When the reaction Ge2H6(g) + H* → GeH3* + GeH4(g) (exchange with a surface group; the molecule's Ge atom gives one of its own H atoms to the leaving group, and takes the surface's) at a surface Sn atom next to Ge on hydrogen-terminated Ge(001)-2×1 surface (surface supercell of 2.56 nm²) is calculated with r2SCAN+rVV10 (remark: the path's product lies well above the lowest), the zero-point correction to the reaction energy (from the separated reactants to the separated products) is -0.07 eV. When the reaction CBr4(g) → CBr3* + Br* (dissociative adsorption; CBr3 goes to the In atom and Br to the As atom) at two bonded surface atoms (bare In and bare As) on clean (110)-oriented InAs surface (surface supercell of 1.57 nm²) is calculated with r2SCAN+rVV10 (remark: other bonds change too), the zero-point correction to the reaction energy (from the separated reactants to the product) is -0.01 eV.